Simulation summary

DFT-HSE06 gives interstitial H near the interface of amorphous Al2O3 on β-Ga2O3(-201) (d = 1.1 Å from interface 2 into a-Al2O3, bonding: 1 O (q = +1), 1 Ga (q = -1)) (remark: one site in one model; this method missed its lab check) an E(+1/-1) − E_V(β-Ga2O3) of 3.95 eV, a transition level below conduction band of β-Ga2O3 (+1/-1) of 0.24 eV, a defect level (+1/-1) above E_V of a-Al2O3 of 3.24 eV and a (+1/-1) charge transition level below the CBM of amorphous Al2O3 of 2.20 eV.